r2SCAN+rVV10 run on orthorhombic Bi4O4I3Cl (Amm2) finished: electric field gradient Vzz at Cl = -4.33 ×10²¹ V/m², chlorine electric field gradient (EFG) asymmetry parameter = 0.27, modulus of the chlorine nuclear quadrupole coupling e²Qq/h = 8.56 MHz, highest zero-field quadrupole resonance frequency of the Cl nuclei = 4.33 MHz
DFT-r2SCAN run on orthorhombic Cr6RhIr5 (Immm) finished: electric field gradient Vzz at Rh = 4.01 ×10²¹ V/m², rhodium electric field gradient (EFG) asymmetry parameter = 0.03
DFT-r2SCAN run on orthorhombic MnSb2S4 (Pnma) finished: electric field gradient Vzz at Mn = 1.13 ×10²¹ V/m², manganese electric field gradient (EFG) asymmetry parameter = 0.27, modulus of the manganese nuclear quadrupole coupling e²Qq/h = 9.02 MHz, highest zero-field quadrupole resonance frequency of the Mn nuclei = 2.67 MHz
DFT-r2SCAN run on orthorhombic Na15SnGe8P (Cmcm) finished: electric field gradient Vzz at Sn = 7.50 ×10²¹ V/m², tin electric field gradient (EFG) asymmetry parameter = 0.71, electric field gradient Vzz at P = 1.74 ×10²¹ V/m², phosphorus electric field gradient (EFG) asymmetry parameter = 0.33
DFT-r2SCAN run on Np2H2SeS (P-3m1) finished: electric field gradient Vzz at H = -0.48 ×10²¹ V/m², hydrogen electric field gradient (EFG) asymmetry parameter = 0.00, modulus of the hydrogen nuclear quadrupole coupling e²Qq/h = 0.033 MHz, highest zero-field quadrupole resonance frequency of the H nuclei = 0.025 MHz, electric field gradient Vzz at Se = 4.38 ×10²¹ V/m², selenium electric field gradient (EFG) asymmetry parameter = 0.00
DFT-r2SCAN run on rhombohedral CaNi2RuGa4 (R-3m) finished: electric field gradient Vzz at Ca = 0.33 ×10²¹ V/m², calcium electric field gradient (EFG) asymmetry parameter = 0.00, modulus of the calcium nuclear quadrupole coupling e²Qq/h = 0.325 MHz, highest zero-field quadrupole resonance frequency of the Ca nuclei = 0.070 MHz, electric field gradient Vzz at Ni = -0.21 ×10²¹ V/m², nickel electric field gradient (EFG) asymmetry parameter = 0.00
DFT-r2SCAN run on orthorhombic V3AsN (Cmcm) finished: electric field gradient Vzz at As = 3.31 ×10²¹ V/m², arsenic electric field gradient (EFG) asymmetry parameter = 0.14, modulus of the arsenic nuclear quadrupole coupling e²Qq/h = 24.9 MHz, highest zero-field quadrupole resonance frequency of the As nuclei = 12.5 MHz, electric field gradient Vzz at N = -1.47 ×10²¹ V/m², nitrogen electric field gradient (EFG) asymmetry parameter = 0.06
r2SCAN+rVV10 run on monoclinic Pt2Te3Se (C2/m) finished: electric field gradient Vzz at Se = -4.77 ×10²¹ V/m², selenium electric field gradient (EFG) asymmetry parameter = 0.01
DFT-r2SCAN run on tetragonal LaAg2Al4Si (P4/nmm) finished: electric field gradient Vzz at La = 7.55 ×10²¹ V/m², lanthanum electric field gradient (EFG) asymmetry parameter = 0.00, modulus of the lanthanum nuclear quadrupole coupling e²Qq/h = 37.6 MHz, highest zero-field quadrupole resonance frequency of the La nuclei = 8.06 MHz, electric field gradient Vzz at Al = 1.30 ×10²¹ V/m², aluminum electric field gradient (EFG) asymmetry parameter = 0.84
DFT-r2SCAN run on rhombohedral Y4MgPdZn2 (R-3m) finished: electric field gradient Vzz at Mg = -0.53 ×10²¹ V/m², magnesium electric field gradient (EFG) asymmetry parameter = 0.00, modulus of the magnesium nuclear quadrupole coupling e²Qq/h = 2.53 MHz, highest zero-field quadrupole resonance frequency of the Mg nuclei = 0.759 MHz, electric field gradient Vzz at Pd = 4.31 ×10²¹ V/m², palladium electric field gradient (EFG) asymmetry parameter = 0.00
r2SCAN+U run on monoclinic FeTi2O2(PO4)2 (P21/c) finished: electric field gradient Vzz at P = 0.65 ×10²¹ V/m², phosphorus electric field gradient (EFG) asymmetry parameter = 0.21
r2SCAN+rVV10 run on monoclinic C14H10ClNO2 (Cc) finished: electric field gradient Vzz at N = -9.88 ×10²¹ V/m², nitrogen electric field gradient (EFG) asymmetry parameter = 0.30, modulus of the nitrogen nuclear quadrupole coupling e²Qq/h = 4.88 MHz, highest zero-field quadrupole resonance frequency of the N nuclei = 4.03 MHz, electric field gradient Vzz at Cl = 34.8 ×10²¹ V/m², chlorine electric field gradient (EFG) asymmetry parameter = 0.12
DFT-r2SCAN run on orthorhombic Ag6Zn6Sn (Immm) finished: electric field gradient Vzz at Sn = 12.7 ×10²¹ V/m², tin electric field gradient (EFG) asymmetry parameter = 0.27
r2SCAN+rVV10 run on Sr2TeSe5 (P21212) finished: electric field gradient Vzz at Te = 11.5 ×10²¹ V/m², tellurium electric field gradient (EFG) asymmetry parameter = 0.37
DFT-r2SCAN run on tetragonal Y5In4Al (P4/mmm) finished: electric field gradient Vzz at Al = 0.10 ×10²¹ V/m², aluminum electric field gradient (EFG) asymmetry parameter = 0.00, modulus of the aluminum nuclear quadrupole coupling e²Qq/h = 0.371 MHz, highest zero-field quadrupole resonance frequency of the Al nuclei = 0.111 MHz
DFT-r2SCAN run on triclinic Ag2Ga4Al3 (P-1) finished: electric field gradient Vzz at Ag = -3.64 ×10²¹ V/m², silver electric field gradient (EFG) asymmetry parameter = 0.56
DFT-r2SCAN run on cubic CuAl5Se8 (F-43m) finished: electric field gradient Vzz at Cu = 0.00 ×10²¹ V/m²
r2SCAN+rVV10 run on orthorhombic LaCuSnTeSe2 (Cmcm) finished: electric field gradient Vzz at La = 1.93 ×10²¹ V/m², lanthanum electric field gradient (EFG) asymmetry parameter = 0.72, modulus of the lanthanum nuclear quadrupole coupling e²Qq/h = 9.64 MHz, highest zero-field quadrupole resonance frequency of the La nuclei = 1.95 MHz, electric field gradient Vzz at Cu = 1.85 ×10²¹ V/m², copper electric field gradient (EFG) asymmetry parameter = 0.82
r2SCAN+rVV10 run on ZrTeS (C2/m) finished: electric field gradient Vzz at Zr = -1.62 ×10²¹ V/m², zirconium electric field gradient (EFG) asymmetry parameter = 0.88, modulus of the zirconium nuclear quadrupole coupling e²Qq/h = 6.89 MHz, highest zero-field quadrupole resonance frequency of the Zr nuclei = 1.86 MHz, electric field gradient Vzz at Te = -6.14 ×10²¹ V/m², tellurium electric field gradient (EFG) asymmetry parameter = 0.96
r2SCAN+rVV10 run on Cs2SbCl6 (I41/amd) finished: electric field gradient Vzz at Cs = -2.09 ×10²¹ V/m², cesium electric field gradient (EFG) asymmetry parameter = 0.20, modulus of the cesium nuclear quadrupole coupling e²Qq/h = 0.173 MHz, highest zero-field quadrupole resonance frequency of the Cs nuclei = 0.037 MHz
DFT-r2SCAN run on SrZrPt2Zn2 (P-3m1) finished: electric field gradient Vzz at Sr = -6.73 ×10²¹ V/m², strontium electric field gradient (EFG) asymmetry parameter = 0.00, modulus of the strontium nuclear quadrupole coupling e²Qq/h = 49.7 MHz, highest zero-field quadrupole resonance frequency of the Sr nuclei = 8.28 MHz, electric field gradient Vzz at Zr = 0.62 ×10²¹ V/m², zirconium electric field gradient (EFG) asymmetry parameter = 0.00
DFT-r2SCAN run on tetragonal HfPd5As (P4/mmm) finished: electric field gradient Vzz at Hf = -0.50 ×10²¹ V/m², hafnium electric field gradient (EFG) asymmetry parameter = 0.00, modulus of the hafnium nuclear quadrupole coupling e²Qq/h = 40.8 MHz, highest zero-field quadrupole resonance frequency of the Hf nuclei = 8.73 MHz, electric field gradient Vzz at As = 6.79 ×10²¹ V/m², arsenic electric field gradient (EFG) asymmetry parameter = 0.00
DFT-r2SCAN run on TlZnP3O9 (Pbcm) finished: electric field gradient Vzz at Tl = -12.5 ×10²¹ V/m², thallium electric field gradient (EFG) asymmetry parameter = 0.52, electric field gradient Vzz at Zn = -2.44 ×10²¹ V/m², zinc electric field gradient (EFG) asymmetry parameter = 0.66, modulus of the zinc nuclear quadrupole coupling e²Qq/h = 7.18 MHz, highest zero-field quadrupole resonance frequency of the Zn nuclei = 2.01 MHz
DFT-r2SCAN run on SrYAu (P4/nmm) finished: electric field gradient Vzz at Sr = -3.15 ×10²¹ V/m², strontium electric field gradient (EFG) asymmetry parameter = 0.00, modulus of the strontium nuclear quadrupole coupling e²Qq/h = 23.3 MHz, highest zero-field quadrupole resonance frequency of the Sr nuclei = 3.88 MHz, electric field gradient Vzz at Y = 2.35 ×10²¹ V/m², yttrium electric field gradient (EFG) asymmetry parameter = 0.00
r2SCAN+U run on Tl2BiFeO6 (C2/c) finished: electric field gradient Vzz at Fe = 1.56 ×10²¹ V/m², iron electric field gradient (EFG) asymmetry parameter = 0.86
r2SCAN+U run on Cs2WF6 (P-3m1) finished: electric field gradient Vzz at F = 8.07 ×10²¹ V/m², fluorine electric field gradient (EFG) asymmetry parameter = 0.34
DFT-r2SCAN run on tetragonal CrNiRh6 (P4/mmm) finished: electric field gradient Vzz at Cr = -0.43 ×10²¹ V/m², chromium electric field gradient (EFG) asymmetry parameter = 0.00, modulus of the chromium nuclear quadrupole coupling e²Qq/h = 1.55 MHz, highest zero-field quadrupole resonance frequency of the Cr nuclei = 0.776 MHz, electric field gradient Vzz at Ni = -0.19 ×10²¹ V/m², nickel electric field gradient (EFG) asymmetry parameter = 0.00
r2SCAN+rVV10 run on cubic Ca6Sn2NCl (Fm-3m) finished: electric field gradient Vzz at Ca = -3.81 ×10²¹ V/m², calcium electric field gradient (EFG) asymmetry parameter = 0.00, modulus of the calcium nuclear quadrupole coupling e²Qq/h = 3.75 MHz, highest zero-field quadrupole resonance frequency of the Ca nuclei = 0.805 MHz, electric field gradient Vzz at Sn = 0.00 ×10²¹ V/m², electric field gradient Vzz at N = 0.00 ×10²¹ V/m²
DFT-r2SCAN run on tetragonal ScMnRu2C (P4/mmm) finished: electric field gradient Vzz at C = -0.40 ×10²¹ V/m², carbon electric field gradient (EFG) asymmetry parameter = 0.00
DFT-r2SCAN run on tetragonal Sr2Ag2TeSF2 (P4mm) finished: electric field gradient Vzz at Ag = 1.70 ×10²¹ V/m², silver electric field gradient (EFG) asymmetry parameter = 0.61, electric field gradient Vzz at Te = 22.6 ×10²¹ V/m², tellurium electric field gradient (EFG) asymmetry parameter = 0.00, electric field gradient Vzz at S = 1.38 ×10²¹ V/m², sulfur electric field gradient (EFG) asymmetry parameter = 0.00
DFT-r2SCAN run on orthorhombic CaRhGe2 (Cmcm) finished: electric field gradient Vzz at Ge = 9.40 ×10²¹ V/m², germanium electric field gradient (EFG) asymmetry parameter = 0.52, modulus of the germanium nuclear quadrupole coupling e²Qq/h = 44.6 MHz, highest zero-field quadrupole resonance frequency of the Ge nuclei = 7.26 MHz
DFT-r2SCAN run on hexagonal Pd6InSb2 (P-62m) finished: electric field gradient Vzz at In = 6.14 ×10²¹ V/m², indium electric field gradient (EFG) asymmetry parameter = 0.00, modulus of the indium nuclear quadrupole coupling e²Qq/h = 115 MHz, highest zero-field quadrupole resonance frequency of the In nuclei = 19.1 MHz, electric field gradient Vzz at Sb = 17.6 ×10²¹ V/m², antimony electric field gradient (EFG) asymmetry parameter = 0.00